{"formula": "NbIn31Sb32", "sg": "P-43m", "xc": "r²SCAN+rVV10", "magnetic moment per atom [μB per atom]": 0.0}
{"formula": "Cr₂TcSe₄", "sg": "C2/m", "xc": "r²SCAN+rVV10", "remark": "the magnetic order is undecided", "magnetic moment per atom [μB per atom]": 0.7}
{"formula": "La₃Ru₈B₆", "sg": "Fmmm", "xc": "r2SCAN meta-GGA", "magnetic moment per atom [μB per atom]": 0.0}
{"formula": "Ga₁₆RhSn₇O₃₂", "sg": "Cm", "xc": "r2SCAN meta-GGA", "remark": "the magnetic order is undecided", "magnetic moment per atom [μB per atom]": 0.0}
{"formula": "Cu₄AgZn₅", "sg": "P4/mmm", "xc": "r2SCAN meta-GGA", "magnetic moment per atom [μB per atom]": 0.0}
{"formula": "LaCu₅Sn", "sg": "P6₃/mmc", "xc": "r2SCAN meta-GGA", "magnetic moment per atom [μB per atom]": 0.0}
{"formula": "C₆H₆ON₂S₂", "sg": "P2₁", "xc": "r²SCAN+rVV10", "magnetic moment per atom [μB per atom]": 0.0}
{"formula": "TlY(BO₃)₂", "sg": "R3̄", "xc": "HSE06 hybrid DFT", "magnetic moment per atom [μB per atom]": 0.0}
{"formula": "Nb₁₄S₅", "sg": "Pnma", "xc": "DFT (PBEsol)", "magnetic moment per atom [μB per atom]": 0.0}
{"formula": "MgGa₂Te₄", "sg": "P3̄m1", "xc": "HSE06+D3", "magnetic moment per atom [μB per atom]": 0.0}
{"formula": "Cs₂SiS₃", "sg": "C2/m", "xc": "r2SCAN meta-GGA", "magnetic moment per atom [μB per atom]": 0.0}
{"formula": "Rh₅In₇", "sg": "I4mm", "xc": "r2SCAN meta-GGA", "magnetic moment per atom [μB per atom]": 0.0}
{"formula": "Er₃CuAl₃Ge₂", "sg": "P6̄2m", "xc": "DFT (PBEsol)", "remark": "4f moments left out", "magnetic moment per atom [μB per atom]": 0.0}
{"formula": "NaLiAs2S4", "sg": "P1", "xc": "r2SCAN meta-GGA", "magnetic moment per atom [μB per atom]": 0.0}
{"formula": "Mn2O3", "sg": "Ia-3", "xc": "r2SCAN meta-GGA", "remark": "the magnetic order is undecided", "magnetic moment per atom [μB per atom]": 1.6}
{"formula": "Fe₇Ni", "sg": "Im3̄m", "xc": "r2SCAN meta-GGA", "magnetic moment per atom [μB per atom]": 2.5}